Q: What does RPBE//rev-vdW-DF2 give for the reaction CH3OH* → CH2OH* + H* on Ru(0001) precovered with 2.5 acac per nm² (1.59 nm² cell, acac: acetylacetonate) (remark: the barrier may be too high, as the path starts above the reactants' lowest state; the clean surface's cell may differ in width)?
A: The coverage-induced shift of the transition-state energy from its clean-surface value, both relative to the gas phase is -0.11 eV.